First-principles data

a-InGaZnO (In:Ga:Zn = 5:1:3), mean spectrum of 8 random O atoms, non-defective cell, melt-quench realization 5, spectrum broadened by 1 eV, photon energies calibrated using the experimental ZnO peak by LAK with a full core hole on r2SCAN geometries (remark: not checked against measurements; a learned potential made the glass) -> σ_abs at the only O K-edge peak 0.88 Mb
amorphous In-Ga mixed oxide with a molar In-to-Ga ratio of 1:1, O atom (bonded to 1 In and 2 Ga; 2.82 Å from the defect) at an O vacancy (charge 0; the missing O was bonded to 1 In and 2 Ga; nearest metals Ga at 1.5 Å, In at 1.6 Å, Ga at 2.6 Å, Ga at 3.3 Å and In at 3.4 Å) by r²SCAN (remark: not checked against measurements; a learned potential made the glass; with the core hole its sign may differ) -> initial-state contribution to the O 1s binding energy shift from the average over O atoms in the defect-free film 0.02 eV, initial-state ΔBE(O 1s) vs. the same atom without the defect -0.12 eV
amorphous In-Ga-Zn oxide (In:Ga:Zn = 3:1:1), O atom (bonded to 2 In and 1 Ga; 3.62 Å from the defect) at an O vacancy with one H 3.6 Å away (charge -1; as H on metal; the missing O was bonded to 2 In and 1 Zn; the metals nearest to the vacant site are In at 1.6 Å, In at 2.1 Å, In at 2.2 Å, Zn at 2.6 Å and Zn at 3.1 Å) by r²SCAN (remark: such values missed their lab check; a learned potential made the glass; it may ionize in a larger cell; metals trap two of the electrons, and in HSE06 such forms are almost never as stable as charge +1) -> ¹⁷O NMR quadrupolar coupling parameter C_Q 4.19 MHz, η (EFG) 0.55
hydroxylated α-Al₂O₃(11̄02) surface with 4.1 terminal and 4.1 bridging OH groups per nm², Si atom (in ClH2Si; bonded to 2 H and Cl, and to O of the surface) of reacted SiH2Cl2 (split into ClH2Si (on O) and Cl (on Al)), adsorbed at an areal density of 0.82/nm² by HSE06 ΔSCF on r2SCAN+rVV10 geometries (remark: its lab check passed, but had no case like this; other products may be lower) -> Si 2p3/2 binding energy (referenced to the vacuum level of the adsorbate-free surface, calibrated to one measured line) 108.27 eV
a shorted capacitor of wurtzite Al0.67Sc0.33N (0001) on W(110) and under Al(111), 8 cation planes thick, ordered alloy with zigzag chains of the rarer cation, bcc W and fcc Al strained to fit the film, abrupt single-domain model, polarized toward the top interface, planes counted from the interface that the polarization points away from by r2SCAN+rVV10 (remark: not checked against measurements) -> LDOS at EF (cation plane 7) 0.0079 per eV per cation, LDOS at EF (cation plane 8) 0.062 per eV per cation
α-cristobalite SiO2(101) with 4.9 single silanols per nm², adsorbed product of the step O-Sb(OEt)2* + H2S → O-Sb(OEt)(SH)* + EtOH (earlier: Sb(OEt)3 binds at O-H and loses OEt as EtOH), coverage 0.61 per nm² by r2SCAN on r2SCAN+rVV10 geometries (remark: the product may have lower forms) -> adsorbate-induced vacuum level shift relative to the adsorbate-free surface -0.29 eV
baddeleyite (zirconium oxide), complex formed by Cl at the O position and an O monovacancy, charge 0, spin 1/2, on the O site with 3 Zr at a mean 2.09 Å and the O site with 3 Zr at a mean 2.09 Å, about C1 symmetry, nucleus: Zr with 5 O at 2.11 to 2.34 Å and 1 Cl at 2.42 Å, with the most spin by r2SCAN on HSE06 geometries -> spin density integrated over the atom's Voronoi cell 0.454 electrons
beta-silicon carbide, Li at the C position, net charge +1, 2 unpaired e⁻, Li relaxes off-site to a V-Li_i-like complex, 1E20 defects/cc, no scattering by free electrons or holes by HSE06 (partly with r2SCAN force constants) + T-matrix and Boltzmann transport (remark: the same calculation in r2SCAN missed its lab check on dopants that give free carriers; the defect's scattering is probably a little low; leaves out scattering by the defect's spin or reorientation; from a small supercell, whose images affect the defect strongly; rough, as a distortion around the defect is nearly unstable) -> average phonon-defect scattering rate at 2 THz 1100 ns⁻¹, average phonon-defect scattering rate at 3 THz 74 ns⁻¹, average phonon-defect scattering rate at 4 THz 210 ns⁻¹, average phonon-defect scattering rate at 6 THz 190 ns⁻¹, average phonon-defect scattering rate at 8 THz 170 ns⁻¹, average phonon-defect scattering rate at 12 THz 140 ns⁻¹
bixbyite indium sesquioxide, Rh at the In position, charge +2, spin 1, on the In site with 6 O at a mean 2.18 Å, about Ci symmetry, nucleus: In with 6 O at 2.10 to 2.45 Å, 3.39 Å from the atom with the most spin, mean of 2 alike by HSE06 (remark: the isotropic part lacks core polarization) -> A_iso(¹¹⁵In) -1.88 MHz, axial hyperfine parameter b for indium-115 (with A∥ = a + 2b) 3.26 MHz
gas-phase ligand exchange between SiH₂I₂ and SiCl₄ to form SiHClI₂ and SiHCl₃ by transition-state theory with Eckart tunneling on ωB97M-V//ωB97X-D3(BJ) (remark: not checked against measurements) -> log₁₀ reaction probability per collision (100 °C, high-pressure limit) -31.2, log₁₀ reaction probability per collision (200 °C, high-pressure limit) -25.9, log₁₀ reaction probability per collision (300 °C, high-pressure limit) -22.4, log₁₀ reaction probability per collision (400 °C, high-pressure limit) -20.0
stibnite Sb2S3 (Pnma), interstitial K by HSE06 (remark: the carriers may be the host's own; a lower state may be missing; a further charge may be stable; this method missed its lab check) -> only stable charge state 1 e
aluminum arsenide (AlAs) (F4̄3m, #216), interstitial copper at the 90° Shockley partial with an arsenic core, Burgers vector 1/6⟨112⟩, line along ⟨110⟩, glide plane (111), core structure: glide set, with the double-period reconstruction, one defect per 16.1 Å of line by r²SCAN -> distance between Cu and its closest neighboring atom at the core, charge -1 2.30 Å, Löwdin atomic charge of Cu at the dislocation core (defect charge state -1) 0.77 e, separation between the most favourable binding site and the centre of the dislocation core in charge state -1 0.9 Å, excess Voronoi volume of its most stable site in the clean dislocation core, for charge state -1 1.7 %
a free-standing (-111) film of 6 cation layers cut from monoclinic (P21/c) Hf0.5Zr0.5O2, Hf and Zr in alternate planes, bare, doped with 1 La for Hf and 1 F for O per 44 Å² cell, dopants in the middle layers by one-shot HSE06 on r2SCAN+rVV10 orbitals and geometries (remark: not checked against measurements) -> solution energy of La taking up hexagonal La₂O₃ and HF and giving off monoclinic HfO₂ and H₂O 0.228 eV per La
complex formation in water (C₅HF₆O₂⁻ + [Ce(H₂O)₈]³⁺ ⇌ [Ce(C₅HF₆O₂)(H₂O)₆]²⁺ + 2 H₂O), ligand, in any protonation state: hexafluoroacetylacetonate by ωB97M-V/C-PCM//B3LYP-D4 with no outer waters (remark: the same calculation in ωB97M-V/SMD missed its lab check) -> log10 of the stability constant at 25 °C 10.2
intermediate in aqueous HF cleavage of the Si-N bond of Si(OH)₃-NHSi(NH₂)₃, a Si3N4 cluster model, 3 further explicit waters, etchant at 1 mol/L, associative path; at this point: adduct by ωB97M-V/SMD//B3LYP-D4 -> Wiberg index of the scissile Si–N bond to the leaving group 0.40, intrinsic atomic orbital (IAO) charge on the Si center 1.90 e, leaving N atom charge (IAO) -0.95 e, Wiberg bond order of the new Si–F bond 0.51
LaF₃(0001), ligand transfer F* + HBr → Br* + HF, which hands Br to a top La atom (originally bonded to 9 F), 1.33 nm^2 surface supercell by r2SCAN+rVV10 (remark: this method missed its lab check on barriers; a lower path may exist; a more strongly bound state lies off this path) -> largest cumulative energy rise from any state to a later one on the reaction and desorption pathway 0.57 eV